Simulation summary

formula, space group, case, theory, remark, result, experiment
MgP₂O₆, C2/m, -, r2SCAN meta-GGA, doubtful, hole conductivity effective mass (directional harmonic mean) 2.015 m₀, -
Pt₃Ni₅Si₈, Cm, "neutral V_Ni (site 4 of 4), 32-atom simulation cell", DFT (PBE), -, average outward displacement of the defect's nearest neighbors -0.049 Å; max. displacement of host atoms 0.230 Å, -
KAlMo2O8, P-3m1, "(10-10) surface, 9.7 Å film", WC, -, E_vac − E_VBM 6.42 eV, -
BeZn3S3Se, R3m, "(11-20) surface, 5.6 Å film", DFT (PBEsol), -, average distance from each atom to its closest neighbor 2.202 Å; film thickness (nucleus to nucleus) 4.418 Å; minimum atomic pair distance r_min 2.015 Å, -
Al₂NP, R3m, "neutral P_Al (4-fold site), vs. pure elements, 28 atoms/cell", PET-OMat-S (machine-learned potential), -, defect formation enthalpy ΔHf 1.58 eV, -
ordered Mg₀.₅Zn₀.₅Se, P4/mmm, "Te_Se (next to 4 Mg and 2 Zn), on 1 of 16 sublattice sites", r2SCAN+SOC, -, DOS within ~0.4 eV of EF 0.082 states/eV per atom, -
LaNi2P2, I4/mmm, "(100) surface, 4.0 Å film", DFT-LDA, -, DOS within ~0.2 eV of EF 0.608 states/eV per atom, -
ordered In₀.₅Ga₀.₅S₀.₅Se₀.₅, -, free-standing 2D crystal, DFT (PBE), doubtful, E_vac − E_VBM 6.04 eV, -
MnTiSb₂, P-3m1, "(11-20) face, 4.0 Å thin film", DFT (PBE), -, electron work function 4.95 eV, -
1T-PdTe₂, -, "(10-10) face, 14.1 Å thin film", DFT (PBE), -, surface energy 0.38 J/m2, -
hexagonal close-packed Al, -, "(10-10) face, 4.9 Å thin film", revPBE+D3(BJ), -, electron work function 3.86 eV, Al (phase not stated): work function = 4.2 eV (value at 0 K)
PtNiGe₂, Pmc2₁, "(010) face, 6.0 Å thin film", DFT (PBEsol), -, DOS within ~0.2 eV of EF 0.628 states/eV per atom, -
SrPbF₄, R-3m, "(11-20) face, 4.2 Å thin film", HSE06@PBE, -, E_vac − E_CBM 1.32 eV, -
HfZrSeS₂O₃, -, free-standing 2D crystal, SevenNet-0 (machine-learned potential), doubtful: the cell and its end members may not have kept one structure, enthalpy of mixing from the two-dimensional end members HfZrSeS₅ and HfZrSeO₅ of the same structure type 42.45 meV atom⁻¹, -
MnCoO₂, P-3m1, -, DFT (PBEsol), -, DOS within ~0.4 eV of EF 0.765 states/eV per atom; near-EF spin polarization -68.80 %; maximum local spin moment 2.044 Bohr magnetons, -
1T-VS₂, -, "Te_S, on 1 of 18 sublattice sites", PBE+D3(BJ), -, substitutional energy 1.02 eV, -
NiCu₂, C2/m, "(100) face, 7.6 Å thin film", DFT (PBE), -, surface energy 1.95 J/m2, -
NiSi, -, "(001) slab, ~8 Å thick, outermost Ni replaced by Ti", DFT (PBE), -, electron work function 3.72 eV, -
FeAsS, P2₁/c, "(010) face, 14.0 Å thin film", r2SCAN meta-GGA, doubtful, calculated band gap Eg 0.15 eV, bulk FeAsS (P21/c): band gap = 0.78 eV
zhangpeishanite (BaFCl), -, "neutral V_F, vs. pure elements, 24 atoms/cell", DFT (PBE), doubtful: it includes the strain energy of another functional's geometry, defect formation enthalpy ΔHf 6.93 eV, -
Ti₃AlN₄, P3m1, "(11-20) face, 4.8 Å thin film", r2SCAN meta-GGA, -, surface energy 1.64 J/m2, -
MoCr2Si6, C222, "(001) surface, 6.4 Å film", DFT (PBE), doubtful, electron work function 4.35 eV, -
Ag₂CuSn, P2₁/m, "(010) face, 6.9 Å thin film", DFT (PBEsol), -, surface energy 0.87 J/m2, -
HfZrTiGeO₈, Pmmm, -, DFT (PBE), -, mean high-frequency relative permittivity 5.598; long-wavelength index of refraction (isotropic average) 2.366, -